Calculated properties

compound & symmetry & case & functional & remark & result \\
\hline
K$_{2}$AsPH$_{2}$ & P1 & - & r²SCAN & doubtful & reciprocal of the direction-averaged inverse hole effective mass 1.982 m0 \\
CaLaCuSe2Te & Cmcm & - & HSE & - & calculated width of the largest electronic gap close to E$_{F}$ 1.571 eV; calculated highest occupied to lowest unoccupied eigenvalue gap 1.571 eV \\
A15 IrTi$_{3}$ & - & $\mathrm{Rh_{Ir}}$ center, 1/8 substitution & r²SCAN & - & DOS within ~0.4 eV of E$_{F}$ 1.252 states/eV per atom \\
BaIrRhCu & R3m & (11-20) surface, 6.5 Å film & PBEsol+DMFT & - & long-time d-shell moment in the paramagnet (maximum over sites) 0.172 μ_B; largest instantaneous d-shell moment m$_{inst}$ 1.209 μ_B; quasiparticle mass enhancement factor m*/m$_{b}$ 1.076 \\
GaBAsSb & Pmm2 & neutral $\mathrm{Sb_{Ga}}$ center, supercell size: 32 atoms & GAM & - & DOS within ~0.4 eV of E$_{F}$ 0.177 states/eV per atom \\
CuSc$_{4}$C$_{2}$Sb & P-6m2 & $\mathrm{Ga_{Sb}}$ center, 1/4 substitution & r2SCAN+SOC & - & DOS within ~0.4 eV of E$_{F}$ 0.466 states/eV per atom \\
Au$_{4}$LaBa(100) & I-4m2 & slab thickness = 6.3 Å & r²SCAN & - & vacuum work function 3.30 eV \\
Pb$_{4}$SrSe$_{2}$S$_{3}$ & Immm & - & r²SCAN & - & calculated band-gap energy 1.25 eV \\
Au4In2Sb & R-3m & - & GGA-PBEsol & - & V/N 21.3 A^3/atom \\
Al$_{12}$Mo & Im-3 & $\mathrm{W_{Mo}}$ center, 1/4 substitution & vdW-DF2 & doubtful: it includes the strain energy of another functional's geometry & ΔE$_{sub}$ 0.46 eV \\
SiO$_{2}$ & Pmma & $\mathrm{N_{O}}$ center (site 2 of 4), 1/24 substitution & SevenNet-l3i5 (machine-learned potential) & - & ΔE$_{sub}$ 5.21 eV \\
Ag7Al & P4/mmm & Ge substituting for Al, 1 in 4 & HSE & - & DOS within ~0.4 eV of E$_{F}$ 0.252 states/eV per atom \\
TiZrSe$_{4}$ & P2/m & $\mathrm{Sn_{Se}}$ center (next to 1 Ti and 2 Zr), 1/16 substitution & r²SCAN & - & DOS within ~0.4 eV of E$_{F}$ 0.491 states/eV per atom \\
In$_{2}$Ti$_{3}$Se$_{6}$ & C2/m & - & r²SCAN & - & DOS within ~0.4 eV of E$_{F}$ 0.630 states/eV per atom \\
PdHf$_{2}$Si$_{2}$ & Immm & $\mathrm{As_{Si}}$ center, 1/16 substitution & rev-vdW-DF2 & doubtful: it includes the strain energy of another functional's geometry & ΔE$_{sub}$ 0.32 eV \\
Hf4ZnInC2 & P-6m2 & Cd substituting for In, 1 in 4 & HSE & - & ΔE$_{sub}$ 0.77 eV \\